Calculated properties

Crystal, Symmetry, System, Theory, Typical Ru–Ru nearest-neighbor distance [Å], Typical shortest Ru–Al distance for each Ru atom [Å], Typical Al–Al nearest-neighbor distance [Å]
Al, "Fm3̄m, no. 225", "Ru randomly substituted for Al, 5.8 per 100 lattice sites", PBEsol, 3.75, 2.67, 2.75